Calculated properties

| Crystal | Space group | Case | Method | Remark | Distance from the Re atom to its nearest neighbour, F (charge 0) [Å] | Displacement of the Re atom from the lattice site (charge 0) [Å] | Distance from the Re atom to its nearest neighbour, F (charge -1) [Å] | Displacement of the Re atom from the lattice site (charge -1) [Å] | Distance from the Re atom to its nearest neighbour, F (charge -2) [Å] | Displacement of the Re atom from the lattice site (charge -2) [Å] |
|---|---|---|---|---|---|---|---|---|---|---|
| α-AlF3 | R-3c | Re on Al's site | DFT-HSE06 | this charge state isn't settled | 1.99 | 0.00 | 2.08 | 0.00 | 1.92 | 1.05 |